Calculated properties

r²SCAN gives a water interstitial (H2O or 2 OH) in a-InGaZnO4 (low density, 5.24 g cm⁻³) (at a site beside a void where it rests at charge 0 as two hydroxyls, with O bonded to Zn at 2.04 Å, In at 2.15 Å, In at 2.61 Å, and O bonded to Zn at 1.90 Å, Zn at 2.00 Å) (remark: a learned potential made the glass; not checked against measurements, and a related check on crystals missed; one site in one model) an energy as two hydroxyls less that as the whole molecule of -0.39 eV.